Simulation summary

crystal & symmetry & theory & result \\
\hline
C4H8B8N2 & C2/c & r2SCAN+rVV10 & carbon 2p occupation number per atom 2.8; mean energy of the filled carbon 2p states measured from the valence band edge -4.29 eV; hydrogen 1s occupation number per atom 0.9; mean energy of the filled hydrogen 1s states measured from the valence band edge -2.38 eV; boron 2p occupation number per atom 2.1; mean energy of the filled boron 2p states measured from the valence band edge -2.47 eV \\
Co3Al & Pm-3m & r2SCAN & cobalt 3d occupation number per atom 7.8; cobalt 3d band centre (filled states only, Fermi level at zero) -2.72 eV; aluminum 3p occupation number per atom 2.5; aluminum 3p band centre (filled states only, Fermi level at zero) -4.43 eV \\
C28H24CoN18 & P-1 & r2SCAN+rVV10 & cobalt 3d occupation number per atom 7.2; mean energy of the filled cobalt 3d states measured from the valence band edge -1.79 eV; carbon 2p occupation number per atom 2.6; mean energy of the filled carbon 2p states measured from the valence band edge -5.79 eV; nitrogen 2p occupation number per atom 3.4; mean energy of the filled nitrogen 2p states measured from the valence band edge -4.92 eV \\
C16H19I3N2 & C2/m & r2SCAN+rVV10 & iodine 5p occupation number per atom 5.2; mean energy of the filled iodine 5p states measured from the valence band edge -1.96 eV \\
SrAg2ZnSn & Imm2 & r2SCAN & silver 4d occupation number per atom 9.9; silver 4d band centre (filled states only, Fermi level at zero) -5.05 eV; zinc 3d occupation number per atom 10; zinc 3d band centre (filled states only, Fermi level at zero) -7.49 eV; tin 5s occupation number per atom 1.7; tin 5s band centre (filled states only, Fermi level at zero) -7.35 eV \\
BaCa2Si3O9 & P-1 & r2SCAN & barium 5p occupation number per atom 5.9; mean energy of the filled barium 5p states measured from the valence band edge -10.36 eV; silicon 3p occupation number per atom 0.9; mean energy of the filled silicon 3p states measured from the valence band edge -4.19 eV; oxygen 2p occupation number per atom 5.2; mean energy of the filled oxygen 2p states measured from the valence band edge -2.39 eV \\
Y12Co5Sb & Immm & r2SCAN & yttrium 4d occupation number per atom 2.1; yttrium 4d band centre (filled states only, Fermi level at zero) -1.55 eV; cobalt 3d occupation number per atom 7.9; cobalt 3d band centre (filled states only, Fermi level at zero) -1.89 eV; antimony 5s occupation number per atom 1.6; antimony 5s band centre (filled states only, Fermi level at zero) -9.85 eV \\
Hf3Rh2Ir & P-3m1 & r2SCAN & hafnium 5d occupation number per atom 2.9; hafnium 5d band centre (filled states only, Fermi level at zero) -3.47 eV; rhodium 4d occupation number per atom 8.3; rhodium 4d band centre (filled states only, Fermi level at zero) -3.35 eV; iridium 5d occupation number per atom 7.9; iridium 5d band centre (filled states only, Fermi level at zero) -3.83 eV \\
CsNaLaCl5 & C2/c & r2SCAN+rVV10 & cesium 5p occupation number per atom 6.0; mean energy of the filled cesium 5p states measured from the valence band edge -5.59 eV; lanthanum 5d occupation number per atom 1.5; lanthanum 4f occupation number per atom 0.2; mean energy of the filled lanthanum 4f states measured from the valence band edge -0.58 eV; chlorine 3p occupation number per atom 5.6 \\
TiVIrAl & F-43m & r2SCAN & titanium 3d occupation number per atom 2.9; mean energy of the filled titanium 3d states measured from the valence band edge -2.54 eV; vanadium 3d occupation number per atom 3.9; mean energy of the filled vanadium 3d states measured from the valence band edge -1.92 eV; iridium 5d occupation number per atom 8.0; mean energy of the filled iridium 5d states measured from the valence band edge -3.61 eV \\
Th2Cd3Pb3 & Pmmm & r2SCAN & thorium 6d occupation number per atom 3.3; thorium 6d band centre (filled states only, Fermi level at zero) -2.20 eV; thorium 5f occupation number per atom 0.5; thorium 5f band centre (filled states only, Fermi level at zero) -1.12 eV; cadmium 4d occupation number per atom 9.9; cadmium 4d band centre (filled states only, Fermi level at zero) -9.08 eV \\
rubidium metatitanate & Cmce & r2SCAN & rubidium 4p occupation number per atom 6.0; mean energy of the filled rubidium 4p states measured from the valence band edge -9.14 eV; titanium 3d occupation number per atom 2.2; mean energy of the filled titanium 3d states measured from the valence band edge -1.91 eV; oxygen 2p occupation number per atom 5.0; mean energy of the filled oxygen 2p states measured from the valence band edge -1.21 eV \\
NpGe3 & Pm-3m & r2SCAN & neptunium 6d occupation number per atom 2.8; neptunium 6d band centre (filled states only, Fermi level at zero) -4.22 eV; neptunium 5f occupation number per atom 4.2; neptunium 5f band centre (filled states only, Fermi level at zero) -1.10 eV; germanium 4s occupation number per atom 1.4; germanium 4s band centre (filled states only, Fermi level at zero) -8.22 eV \\
CrMnRhSi & F-43m & r2SCAN & chromium 3d occupation number per atom 5.3; chromium 3d band centre (filled states only, Fermi level at zero) -2.78 eV; manganese 3d occupation number per atom 5.6; manganese 3d band centre (filled states only, Fermi level at zero) -3.50 eV; rhodium 4d occupation number per atom 8.4; rhodium 4d band centre (filled states only, Fermi level at zero) -4.06 eV \\
Ba(OH)Cl·4H2O & P-1 & r2SCAN+rVV10 & chlorine 3p occupation number per atom 5.7; mean energy of the filled chlorine 3p states measured from the valence band edge -0.60 eV \\
Sc4Nb2Al3C3 & C2/c & r2SCAN & carbon 2p occupation number per atom 3.3; carbon 2p band centre (filled states only, Fermi level at zero) -3.02 eV \\